Calculated properties

PBEsol + Landauer transport run on N at the Σ7(321)[-111] symmetric tilt GB in bcc W, interstitial solute, 1.06×10¹⁴ atoms/cm² (remark: the same calculation in r2SCAN missed its lab check on pure metals' clean boundaries; may not be converged) finished: specific resistance added to the clean boundary's = 0.050 fΩ m², specific resistance = 1.16 fΩ m², mean electron reflection probability = 51.4 %, Landauer conductance per area = 0.4441 ×10¹⁵ S/m²
PBEsol + Landauer transport run on Zn solute at the Σ13(510)[001] symmetric tilt grain boundary of fcc Cu, dopant on Cu site, 3.07 dopant atoms/nm² (remark: the same calculation in r2SCAN missed its lab check on pure metals' clean boundaries; may not be converged) finished: specific resistance added to the clean boundary's = -0.004 fΩ m², specific resistance = 0.108 fΩ m², mean electron reflection probability = 10.9 %, Landauer conductance per area = 1.010 ×10¹⁵ S/m²
LAK + Landauer transport run on S at the Σ11 (113)[1-10] symmetric tilt grain boundary in bcc Mo, interstitial, 1.01 solute atoms per nm² (remark: the same calculation in r2SCAN missed its lab check on pure metals' clean boundaries; may not be converged) finished: specific resistance added to the clean boundary's = -0.011 fΩ m², specific resistance = 0.899 fΩ m², mean electron reflection probability = 51.4 %, Landauer conductance per area = 0.5717 ×10¹⁵ S/m²
PBEsol + Landauer transport run on Mn at the Σ = 9 (114)[1-10] symmetric tilt grain boundary in fcc Ir, dopant on Ir site, 3.19 dopant atoms/nm² (remark: the same calculation in r2SCAN missed its lab check on pure metals' clean boundaries; a lower structure may exist; what a magnetic solute adds depends strongly on the functional; may not be converged) finished: specific resistance added to the clean boundary's = 0.082 fΩ m², specific resistance = 0.625 fΩ m², mean electron reflection probability = 56.3 %, Landauer conductance per area = 0.9013 ×10¹⁵ S/m²
LAK + Landauer transport run on W impurity in the coherent twin boundary (Σ3 [1-10](111) symmetric tilt) of FCC Rh, dopant on Rh site, 3.2 dopant atoms/nm² (remark: the same calculation in r2SCAN missed its lab check on pure metals' clean boundaries; may not be converged) finished: specific resistance added to the clean boundary's = 0.152 fΩ m², specific resistance = 0.220 fΩ m², mean electron reflection probability = 32.9 %, Landauer conductance per area = 1.499 ×10¹⁵ S/m²